First-principles data

compound  symmetry  system  theory  remark  result
monoclinic HfSi2  C2/c  substitutional Pb impurity at the Si site (Pb_Si) (next to 6 Hf and 2 Si), 1 in 20  DFT (r2SCAN)  -  lattice constant a 3.691 Å; lattice constant b 14.74 Å; lattice constant c 3.674 Å; mean distance from the doped site to its 8 nearest neighbours 2.862 Å; change in volume per atom 2.933 %
triclinic SiSSe  P-1  -  r2SCAN+D3(BJ)  -  lattice constant a 6.171 Å; lattice constant b 6.663 Å; lattice constant c 7.672 Å
MgMnIn4S8  R3m  Sb substituting for S (next to 3 In and 1 Mg), 1 in 16  DFT (r2SCAN)  not the ground state  lattice constant a 7.674 Å; lattice constant c 18.89 Å; mean distance from the doped site to its 4 nearest neighbours 2.823 Å; change in volume per atom 2.557 %
trigonal Zr4SnSe5Te5  P3m1  substitutional Sb impurity at the Te site (Sb_Te) (site 5 of 5), 1 in 15  r2SCAN+D3(BJ)  -  lattice constant a 3.885 Å; lattice constant c 32.51 Å; mean distance from the doped site to its 3 nearest neighbours 2.939 Å; change in volume per atom -0.416 %